DFT results

r2SCAN meta-GGA run on Rb₄KU₃O₁₂ (space group No. 229) finished: average volume per atom = 17.3 Å3/atom